DFT results

crystal & symmetry & theory & remark & result & experiment \\
\hline
Cu2LaO5Sr & P4/mmm, #123 & HSE06 & - & calculated least direct gap 1.70 eV & - \\
MnO4Te & P2/c, #13 & HSE06 & - & calculated least direct gap 1.90 eV; calculated band gap with spin-orbit coupling 1.35 eV & - \\
BiK2PYb2 & P4mm, #99 & r2SCAN+rVV10 & - & calculated least direct gap 0.10 eV; calculated band gap with spin-orbit coupling 0.00 eV & - \\
Al4Cr2O9 & P-3c1 & HSE06 & - & calculated least direct gap 5.43 eV & - \\
hexagonal perovskite Ba3MgO9Sb2 & - & GW (G0W0 from r2SCAN) & - & calculated least direct gap 5.57 eV; quasiparticle weight at valence top 0.78; quasiparticle weight at conduction bottom 0.84; calculated band gap with spin-orbit coupling 5.57 eV; calculated least direct gap with spin-orbit coupling 5.57 eV & - \\
Br6Cl2PbSr3 & C2/m, #12 & HSE06 & - & calculated least direct gap 4.78 eV; calculated band gap with spin-orbit coupling 3.96 eV; calculated least direct gap with spin-orbit coupling 4.07 eV & - \\
Ga6Pb5S15Zn & Ama2, #40 & HSE06 & - & calculated least direct gap 3.10 eV; calculated band gap with spin-orbit coupling 2.65 eV; calculated least direct gap with spin-orbit coupling 2.65 eV & band gap = 2.32 eV (orthorhombic) \\
K3LiPu2O6 & C2/m & HSE06 & - & calculated least direct gap 2.96 eV & - \\
Br6KPdTl & C2, #5 & HSE06 & - & calculated least direct gap 2.14 eV; calculated band gap with spin-orbit coupling 2.04 eV; calculated least direct gap with spin-orbit coupling 2.13 eV & - \\
N2S3Tm4 & C2/m, #12 & HSE06 & 4f levels left out & calculated least direct gap 2.44 eV & - \\
Cl6K5Na & C2/m, #12 & HSE06 & - & calculated least direct gap 6.53 eV; calculated band gap with spin-orbit coupling 6.49 eV & - \\
As2O3 (arsenic(III) oxide) & C2, #5 & HSE06 & - & calculated least direct gap 5.01 eV; calculated band gap with spin-orbit coupling 4.52 eV & As2O3 (monoclinic, P21/c): band gap = 4.0 eV \\
AgMgI3 & P-31m & r2SCAN+rVV10 & - & calculated least direct gap 3.26 eV; calculated band gap with spin-orbit coupling 3.00 eV & - \\
C14H42CdN4O16 & C2 & HSE06 & - & calculated least direct gap 6.39 eV; calculated band gap with spin-orbit coupling 6.22 eV & - \\
InO4W & P2_1/c, #14 & HSE06 & - & calculated least direct gap 1.23 eV & - \\
NiTaO(PO4)2 & Pnma & HSE06 & - & calculated least direct gap 1.35 eV; calculated band gap with spin-orbit coupling 1.35 eV & - \\